Calculated properties

P4/mmm TiAlN2(110) [rock salt (100)] on Pnma Sr2Si(001); r2SCAN+rVV10 (remark: this method failed a lab check: work of separation); work of separation: 0.89 J/m²
R-3m BaTiF6(10-10) on Pbcn BiVO4(010); r2SCAN+rVV10; work of separation: 0.47 J/m²; shortest distance across: 2.55 Å; interface dipole: -0.25 eV
GaN covered by a-Ga0.6Y0.4O1.5; r2SCAN with hybrid band edges (remark: a learned potential made the glass; this method failed a lab check: barrier for electrons); electron barrier: 0.885 eV
Os/AlSb (110) interface; r2SCAN with HSE06 band edges (remark: this method failed a lab check: a barrier's change between two contacts on one III–V crystal; this method failed a lab check: a barrier's change between two nitrides or other such compounds on Si or Ge); electron barrier: 0.81 eV; hole barrier: 0.76 eV
Al3Sc (111) in contact with MoSi2 (101); r2SCAN+rVV10; work of separation: 2.77 J/m²; work of adhesion (at most twice the metal's surface energy): 2.77 J/m²; contact angle: 33 degrees; spacing: 1.92 Å
In0.6875Al0.3125As0.75P0.25/InxGa1−xAs (x = 0.5625) on InP(001); HSE06+SOC; electron barrier from the first layer into the second: -0.394 eV; hole barrier from the first layer into the second: -0.241 eV; theoretical first layer's gap: 1.236 eV; theoretical second layer's gap: 0.601 eV
Zr3Ge (100)/hexagonal C (0001) stack; r2SCAN+rVV10; work of separation: 1.33 J/m²; shortest distance across: 2.33 Å; contact potential: -0.88 eV
cubic SrZrO3 (110)/GaAs (110) stack; r2SCAN+rVV10; work of separation: 1.36 J/m²; shortest distance across: 1.89 Å; interface dipole: -0.98 eV